Relaxed structures from a DFT study of the reaction SiH3CH3* → SiH2CH3* + H* on Si-terminated tetragonal MoSi2(112) precovered with 1.8 C6H6 per nm²

They can include metastable forms and reference structures, such as a clean host or a free molecule. Learned potentials proposed many of the starting structures, and made any amorphous part.

A slab (C18H18Mo32Si80), relaxed in rev-vdW-DF2 with the first 64 atoms held:
148
Lattice="12.8556 0 0 -0.0108 12.8556 0 0 0 27.5" pbc="T T F"
Si 0.033 0.033 6
Si 6.461 0.033 6
Si 3.244 3.247 6
Si 9.672 3.247 6
Si 0.028 6.461 6
Si 6.456 6.461 6
Si 3.239 9.675 6
Si 9.667 9.675 6
Si 4.03 0.817 6.673
Si 10.458 0.817 6.673
Si 0.814 4.031 6.673
Si 7.242 4.031 6.673
Si 4.025 7.245 6.673
Si 10.453 7.245 6.673
Si 0.808 10.459 6.673
Si 7.236 10.459 6.673
Mo 1.63 1.631 7.321
Mo 8.058 1.631 7.321
Mo 4.841 4.845 7.321
Mo 11.269 4.845 7.321
Mo 1.624 8.059 7.321
Mo 8.052 8.059 7.321
Mo 4.836 11.273 7.321
Mo 11.263 11.273 7.321
Si 5.657 2.445 7.968
Si 12.085 2.445 7.968
Si 2.44 5.659 7.968
Si 8.868 5.659 7.968
Si 5.652 8.873 7.968
Si 12.079 8.873 7.968
Si 2.435 12.087 7.968
Si 8.863 12.087 7.968
Si 0.015 0.015 8.641
Si 6.443 0.015 8.641
Si 3.226 3.229 8.641
Si 9.654 3.229 8.641
Si 0.01 6.443 8.641
Si 6.438 6.443 8.641
Si 3.221 9.657 8.641
Si 9.649 9.657 8.641
Mo 4.042 0.829 9.289
Mo 10.47 0.829 9.289
Mo 0.826 4.043 9.289
Mo 7.253 4.043 9.289
Mo 4.037 7.257 9.289
Mo 10.465 7.257 9.289
Mo 0.82 10.471 9.289
Mo 7.248 10.471 9.289
Si 1.642 1.643 9.937
Si 8.069 1.643 9.937
Si 4.853 4.857 9.937
Si 11.281 4.857 9.937
Si 1.636 8.071 9.937
Si 8.064 8.071 9.937
Si 4.847 11.285 9.937
Si 11.275 11.285 9.937
Si 5.639 2.427 10.609
Si 12.066 2.427 10.609
Si 2.422 5.641 10.609
Si 8.85 5.641 10.609
Si 5.633 8.855 10.609
Si 12.061 8.855 10.609
Si 2.417 12.069 10.609
Si 8.845 12.069 10.609
Mo 0.019 0.018 11.23
Mo 6.445 0.026 11.233
Mo 0.021 6.444 11.233
Mo 3.232 3.234 11.274
Mo 9.652 3.228 11.256
Mo 6.437 6.442 11.256
Mo 9.641 9.649 11.263
Mo 3.221 9.654 11.256
Si 7.227 4.034 11.849
Si 4.029 7.23 11.849
Si 4.019 0.818 11.872
Si 10.453 0.819 11.874
Si 0.814 4.02 11.871
Si 10.44 7.25 11.872
Si 7.242 10.446 11.872
Si 0.81 10.453 11.873
Si 8.082 1.625 12.702
Si 1.618 8.082 12.7
Si 11.271 11.279 12.744
Si 1.647 1.647 12.753
Si 4.837 4.841 12.761
Si 11.281 4.866 12.754
Si 8.055 8.061 12.796
Si 4.858 11.285 12.755
Mo 12.057 2.408 13.131
Mo 12.049 8.842 13.134
Mo 2.4 12.058 13.131
Mo 8.833 12.056 13.134
Mo 5.626 2.396 13.167
Mo 2.392 5.628 13.168
Mo 8.845 5.619 13.151
Mo 5.613 8.849 13.152
Si 0.091 0.088 13.81
Si 6.522 0.076 13.816
Si 0.071 6.521 13.816
Si 3.236 3.239 13.884
Si 9.743 3.213 13.875
Si 6.461 6.465 13.855
Si 3.206 9.744 13.875
Si 9.673 9.681 13.88
Si 7.329 3.864 14.288
Si 3.858 7.333 14.289
Si 4.116 0.567 14.486
Si 10.558 0.579 14.482
Si 0.562 4.116 14.485
Si 10.542 7.06 14.476
Si 7.052 10.548 14.475
Si 0.576 10.554 14.481
C 4.552 0.17 16.43
C 10.999 0.224 16.439
C 0.169 4.546 16.43
C 10.977 6.674 16.422
C 0.223 10.991 16.437
C 6.672 10.982 16.421
C 5.976 0.508 16.647
C 12.433 0.53 16.642
C 0.505 5.971 16.646
C 12.42 6.95 16.634
C 0.528 12.425 16.642
C 6.946 12.424 16.635
C 11.578 4.271 16.658
C 10.643 5.244 16.658
C 5.242 10.646 16.657
C 11.643 10.69 16.684
C 4.268 11.579 16.657
C 10.689 11.643 16.684
H 6.24 1.561 16.777
H 12.73 1.575 16.763
H 11.272 3.236 16.825
H 9.593 4.988 16.819
H 1.557 6.236 16.775
H 12.737 7.987 16.76
H 4.988 9.595 16.817
H 3.234 11.271 16.823
H 1.572 12.722 16.762
H 7.983 12.742 16.761
H 11.357 9.651 16.855
H 9.65 11.356 16.857
H 3.871 0.828 16.998
H 10.333 0.901 17.001
H 0.829 3.866 16.995
H 10.322 7.358 16.988
H 0.902 10.325 16.998
H 7.357 10.327 16.987
